Benchmark for TcAl6 (Cmcm)

Density. In the lab it is 3.83 g/cm³ (X-ray). Calculations give 3.88 g/cm³ with r²SCAN and 3.96 g/cm³ with DFT-LDA.